{"compound": "Br1 Eu2 H3", "space_group": "P-3m1, #164", "system": "neutral He(i), 24-atom supercell", "method": "r²SCAN", "net spin moment of the cell [μB]": 56, "largest spin moment on one atom [μB]": 6.576}
{"compound": "Mo3 Ti1 V8", "space_group": "P3m1, #156", "method": "rev-vdW-DF2", "density of states within about 0.4 eV of the Fermi level [states/eV per atom]": 0.863}
{"compound": "Ag1 Al4 Ga3 Sr2", "space_group": "P-4m2, #115", "system": "Li(Ag), 1 in every 4 substituted", "method": "PBEsol", "substitution energy [eV]": 0.27}
{"compound": "niobium(IV) telluride", "space_group": "P6_3/mmc, #194", "method": "r²SCAN", "remark": "doubtful: it includes the strain energy of another functional's geometry", "formation energy [eV per atom]": -0.52}
{"compound": "Mg4SeSTe2", "space_group": "I-4", "method": "PBEsol+D3", "shear modulus (Hill average) [GPa]": 12.34, "Young's modulus (Hill average) [GPa]": 33.90, "highest zone-centre vibration of the computed cell [cm⁻¹]": 332.9, "energy of mixing from Mg2SeTe and Mg2STe in the I-42d structure [meV/atom]": 1.228, "Poisson's ratio (Hill average)": 0.373, "longitudinal speed of sound in a polycrystal [km/s]": 4.240}
{"compound": "Hg3S2Se", "space_group": "P3m1", "system": "(11-20) surface, 4.2 Å film", "method": "r²SCAN", "surface energy [J/m²]": 0.17}
{"compound": "Au1 Ta4", "space_group": "Fmmm, #69", "system": "(001) slab, d_slab = 11.3 Å", "method": "r²SCAN", "surface energy [J/m²]": 2.53}
{"compound": "Hf1 N2 Ti1", "space_group": "R3m, #160", "system": "neutral B(i), 28-atom supercell, referenced to the pure elements", "method": "r2SCAN+SOC", "remark": "doubtful: it includes the strain energy of another functional's geometry", "formation energy [eV]": 1.69}
{"compound": "Ag5 Pd4", "space_group": "I4/mmm, #139", "system": "(001) slab, d_slab = 6.0 Å", "method": "PBEsol+DMFT", "largest lasting moment of a d shell in the paramagnet [μB]": 0.012, "largest instantaneous moment of a d shell [μB]": 0.567, "mass enhancement of the quasiparticles": 1.027}
{"compound": "Sb1 Sc1 Se2 Te1", "space_group": "Cm, #8", "system": "2D sheet, 1 monolayer", "method": "mBEEF", "remark": "doubtful", "electron affinity [eV]": 4.67}
{"compound": "As1 P5", "space_group": "Cm, #8", "system": "2D sheet, 1 monolayer", "method": "PET-MAD-S 1.6+D3(BJ) (machine-learned potential)", "formation energy [eV per atom]": 0.13}
{"compound": "In1 La4 Te3", "space_group": "I4/mmm, #139", "system": "(100) slab, d_slab = 6.4 Å", "method": "PBEsol", "density of states within about 0.2 eV of the Fermi level [states/eV per atom]": 0.639}
{"compound": "F8 Pd1 Pt1", "space_group": "Imm2, #44", "method": "BLYP", "highest zone-centre vibration of the computed cell [cm⁻¹]": 624.8}
{"compound": "Au1 Cu3 Li1 Zr1", "space_group": "R3m, #160", "method": "MACE-MPA-0 (machine-learned potential)", "volume [Å³ per atom]": 15.4}
{"compound": "Cs2WBr6", "space_group": "Fm-3m", "method": "PBEsol", "density of states within about 0.2 eV of the Fermi level [states/eV per atom]": 1.218}
{"compound": "B1 Ca1 Ge2 Ru2", "space_group": "P4/mmm, #123", "method": "r²SCAN", "lattice constant a [Å]": 4.148, "lattice constant c [Å]": 5.504}